monoclinic hafnia (P2<sub>1</sub>/c), +3% [100]/[010] shear strain / PET-OMat-S (machine-learned potential) / energy relative to the unstrained cell: 4.239 meV/atom / shear stress: 3.886 GPa
delafossite copper indium oxide, +1% axial strain in the [0001] direction / r²SCAN / energy relative to the unstrained cell: 1.083 meV/atom / uniaxial stress, positive in tension: 2.527 GPa